compound & symmetry & system & functional & result \\
\hline
TiCu$_{4}$Al & Cmmm & - & DFT-r2SCAN & ρλ along the worst axis 24.5 ×10⁻¹⁶ Ω m² \\
PbZn(SO$_{4}$)$_{2}$ & R$\bar{3}$ & - & DFT-r2SCAN & conduction-band density-of-states effective mass 0.95 m_0; conduction band effective density of states N$_{c}$ at 300 K 2.3e+19 per cm³; energy separation to the next conduction band 1.15 eV; hole mass 5.6 m_0; m$_{dh}$* 13 m_0; N$_{v}$ at 300 K 1.2e+21 per cm³ \\
C22H22Ag2N8O6S2 & P-1 & - & r²SCAN+rVV10 & computed minimum direct band gap 2.89 eV \\
EuPtSn & Pnma & - & DFT-r2SCAN & n(Eu 5d) per atom summed over filled states 1.7; occupied Eu 5d band center relative to the Fermi level -3.04 eV; n(Eu 4f) per atom summed over filled states 6.8; occupied Eu 4f band center relative to the Fermi level -0.35 eV; n(Pt 5d) per atom summed over filled states 9.0; occupied Pt 5d band center relative to the Fermi level -3.31 eV \\
Ag$_{5}$SbSe$_{4}$ & Cmc2$_{1}$ & - & DFT-r2SCAN & nearest-neighbour Ag–Se distance 2.59 Å; nearest-neighbour Sb–Se distance 2.59 Å \\
Sr$_{2}$Pd$_{3}$O$_{8}$ & R$\bar{3}$m & - & DFT-r2SCAN & shear modulus G 40.5 GPa; Young's modulus E 109 GPa; Poisson's ratio ν 0.35; theoretical density 5.69 g/cc; modulus of hydrostatic compression 119 GPa; elastic anisotropy index Aᵁ 0.54 \\
Ir$_{2}$Cu$_{3}$Zn$_{4}$ & C2/m & - & DFT-r2SCAN & computed E$_{g}$ (with SOC) 0.00 eV \\
SrMnFeP2 & I-4m2 & - & DFT-r2SCAN & average volume per atom 18.6 Å³/atom \\
SrAlTaO$_{5}$ & C2/c & - & r²SCAN shifted to the HSE06 gap & refractive index in the long-wavelength limit 1.87; ε$_{∞}$ 3.50; refractive index n (λ = 589 nm) 1.90; optical anisotropy Δn in the long-wavelength limit 0.021; birefringence at a wavelength of 589 nm 0.026; V-number 39 \\
Tl$_{2}$Hg(SeO$_{3}$)$_{2}$ & R$\bar{3}$m & - & r²SCAN with spin–orbit coupling & valence-band spin splitting 0.00 meV; valence-band spin-splitting strength α$_{v}$ 0.00 eV Å; conduction-band spin splitting 0.00 meV; spin-splitting strength α in the conduction band 0.00 eV Å \\
Mn(PO$_{4}$)F & P$\bar{1}$ & - & r²SCAN+U & average volume per atom 11.2 Å³/atom \\
Fe$_{5}$Pt & Cmmm & - & DFT-r2SCAN & density of states at the Fermi energy 0.38 per eV per atom \\
ScAlB$_{4}$ & Cmmm & - & DFT-r2SCAN & imaginary dielectric function ε$_{2}$ (interband only) at 0.5 eV 66; imaginary dielectric function ε$_{2}$ (interband only) at 0.75 eV 33; imaginary dielectric function ε$_{2}$ (interband only) at 1 eV 20; imaginary dielectric function ε$_{2}$ (interband only) at 1.25 eV 15; imaginary dielectric function ε$_{2}$ (interband only) at 1.5 eV 15; imaginary dielectric function ε$_{2}$ (interband only) at 2 eV 12 \\
MgRhAuZn & F$\bar{4}$3m & 197Au Mössbauer spectrum & DFT-r2SCAN & quadrupole splitting ΔE$_{Q}$ of Au 0.00 mm/s \\
Li$_{2}$LaPuO$_{2}$Se$_{2}$ & P4mm & - & DFT-r2SCAN & nearest-neighbour Pu–O distance 2.34 Å; nearest-neighbour La–O distance 2.38 Å; nearest-neighbour Li–Se distance 2.54 Å \\
Ca$_{2}$HfSnO$_{6}$ & P2$_{1}$/c & - & DFT-r2SCAN & EFG V$_{zz}$ (Ca) -2.52 ×10²¹ V/m²; asymmetry parameter of the electric field gradient at Ca 0.21; Ca quadrupolar coupling constant C$_{Q}$ (absolute value) 2.48 MHz; max. NQR freq. (Ca) 0.530 MHz; EFG V$_{zz}$ (Hf) 4.54 ×10²¹ V/m²; asymmetry parameter of the electric field gradient at Hf 0.67 \\